{"compound": "missing oxygen atom in the amorphous InGaZnO4 network", "system": "average over 3 sites, each O site surrounded by 1 Ga + 2 Zn", "method": "HSE06", "remark": "a learned potential made the glass; not checked against measurements; the RPA puts such levels lower in energy; some of its traps are shallow in r2SCAN, and may ionise in a larger cell", "(2+/0) defect level below the bottom of the conduction band [eV]": -0.35, "thermodynamic transition level ε(+2/0) measured downwards from the CBM, after any downhill hop in each charge state [eV]": -0.35}